DFT results

r2SCAN predicts that the (102) surface of Ta4SiB in P4/mcc has an E_surf of 3.07 J m-2.
r2SCAN predicts that FeRu8 in I4/mmm has a magnetization M of 0.33 μ_B/atom.
r2SCAN predicts that the (110) surface of MnSn2O6 in P42/mnm has an ionisation energy of 7.37 eV.
rev-vdW-DF2 predicts that La2C in R-3m (NM calculation) has an average volume per atom of 27.0 A^3/atom.